| formula | symmetry | theory | result |
|---|---|---|---|
| C14H11Cl3N4O2 | P-1 | r2SCAN+rVV10 | shortest C–H bond length 1.08 Å; shortest C–O bond length 1.22 Å; shortest C–N bond length 1.32 Å; minimum C–C interatomic distance 1.38 Å; shortest C–Cl bond length 1.69 Å |
| La4AgSe2S | P2/m | r2SCAN+rVV10 | shortest La–S bond length 2.98 Å; shortest La–Se bond length 3.00 Å; shortest Ag–La bond length 3.06 Å |
| Ti7V6 | R-3m | DFT-r2SCAN | minimum V–V interatomic distance 2.43 Å; minimum Ti–Ti interatomic distance 2.49 Å; shortest Ti–V bond length 2.66 Å |
| NaCdZn2F8 | I-4 | DFT-r2SCAN | shortest Zn–F bond length 1.88 Å; shortest Cd–F bond length 2.26 Å; shortest Na–F bond length 2.30 Å |